First-principles data

Ru8Al15Sb (C2) | LDA | largest spin moment on one atom: 0.000 μB
ordered SrPdSi1.5Ge1.5 (C2) | PET-MAD-S 1.6 (machine-learned potential) | shear modulus (Hill average): 35.91 GPa | Young's modulus (Hill average): 93.74 GPa | highest zone-centre vibration of the computed cell: 320.6 cm⁻¹ | energy of mixing from SrPdSi3 and SrPdGe3 in the I4mm structure: 5.508 meV/atom | Poisson's ratio (Hill average): 0.305 | longitudinal speed of sound in a polycrystal: 4.675 km/s
Pt6ZnSb (Fm-3m), neutral Zn monovacancy, 32-atom cell | r2SCAN | mean outward shift of the defect site's first shell of neighbours: -0.016 Å | largest shift of a host atom: 0.016 Å
Y5Bi4S (I4/m) | SOGGA | density of states within about 0.2 eV of the Fermi level: 0.255 states/eV per atom
SrY2Te4 (P2/m), neutral H interstitial defect, 28-atom cell | WC | computed widest gap near the Fermi level: 0.812 eV | computed gap between filled and empty levels: 0.000 eV
IrNiSe4 (C2/m), 2D sheet, 2 layers | r2SCAN+rVV10 | cleavage energy: 0.68 J/m²
Sc2Zr3Ni2 (C2/m), (110)-oriented surface, 9.3 Å film | HSE06 | work function: 3.65 eV
Ti2W2CoPt3Si8 (C2/m) | PET-OMat-S (machine-learned potential) | shear modulus (Hill average): 56.27 GPa | Young's modulus (Hill average): 151.6 GPa | highest zone-centre vibration of the computed cell: 414.0 cm⁻¹ | Poisson's ratio (Hill average): 0.347 | longitudinal speed of sound in a polycrystal: 5.034 km/s | transverse speed of sound in a polycrystal: 2.434 km/s
Nb6Mo5Pt (Immm), (001) surface, 20.3 Å film | r2SCAN+D3(BJ) | density of states within about 0.2 eV of the Fermi level: 0.640 states/eV per atom
Cs2Sb (Pnma), (100) surface, 16.0 Å film | N12 | electron affinity: 1.10 eV
Fe5Co6Si (Immm), (001)-oriented surface, 11.8 Å film | HSE06 | net moment: 2.17 μB per atom
RbNa2SbO4 (I-42m), (100) surface, 14.9 Å film | r2SCAN+D3(BJ)-ATM | computed band gap: 2.99 eV
WPd7 (I4/mmm) | EAM (force field) | bulk modulus: 174 GPa
SrCrNiP2 (I-4m2), (100)-oriented surface, 3.8 Å film | HSE06 (remark: doubtful: it includes the strain energy of another functional's geometry) | surface energy: 0.64 J/m²
IrPTe (Pmn2_1) | PBEsol | static permittivity: 23.4
IrNiCu4 (P4/mmm), (110) surface, 9.2 Å film | r2SCAN | work function: 4.99 eV
Li2CaBr4 (C2/m), (110)-oriented surface, 12.1 Å film | TASK | electron affinity: 0.94 eV
ordered BeSn0.5Si0.5As2 (I-4) | PBEsol | bulk modulus: 74 GPa
Hf5GaSb3 (P6_3/mcm), Sn incorporated on the Sb sublattice, 1 in 12 | MACE-MPA-0 (machine-learned potential) | substitution energy: 0.17 eV
MgIrNiGa (F-43m) | PBEsol | density of states within about 0.4 eV of the Fermi level: 0.397 states/eV per atom
Ag3Au3O4 (R-3m) | PBEsol | density of states within about 0.4 eV of the Fermi level: 0.486 states/eV per atom | energy of mixing from Ag3O2 and Au3O2 in the R-3m structure: -1.981 meV/atom
Zr2S3 (R-3), (11-20)-oriented surface, 12.3 Å film | r2SCAN+SOC | density of states within about 0.2 eV of the Fermi level: 0.365 states/eV per atom
TiSi2 (P3212), Zr substituting for Ti, 1 in 9 | r2SCAN+SOC | density of states within about 0.4 eV of the Fermi level: 0.387 states/eV per atom
TaPd2, (001)-oriented film, about 12 Å thick | PBEsol (remark: doubtful) | density of states within about 0.2 eV of the Fermi level: 0.736 states/eV per atom
BaGa (R-3m), neutral O interstitial, 28-atom cell, Ba-rich | LDA (remark: doubtful: it includes the strain energy of another functional's geometry) | defect formation energy: -3.84 eV
RhAg8 (I4/mmm) | r2SCAN | volume: 16.9 Å³ per atom
Ta3W3Mo (Cm), Bi substituting for W (site 1 of 3), 1 in 12 | SG4 | density of states within about 0.4 eV of the Fermi level: 0.681 states/eV per atom
K2Rb3AuO2Te (Pmm2) | HSE06 | bulk modulus: 22 GPa
Fe3Co3PdNi9 (Pm) | r2SCAN | lattice constant a: 7.026 Å | lattice constant b: 3.547 Å | lattice constant c: 7.141 Å
CaGeO3 perovskite (Pnma), Zn substituting for Ca, 25% Zn | PBEsol | computed widest gap near the Fermi level: 2.195 eV | computed gap between filled and empty levels: 2.195 eV
hexagonal Ni3In, vanadium incorporated on the Ni sublattice, 1 in 18 | PBEsol | lattice constant a: 5.293 Å | lattice constant c: 4.179 Å | mean distance from the doped site to its 12 nearest neighbours: 2.622 Å | change in volume per atom: 1.139 %
NbMo2S2Se4 (Cm), 2D sheet, 1 layer | HSE06+D3(BJ) | work function: 5.70 eV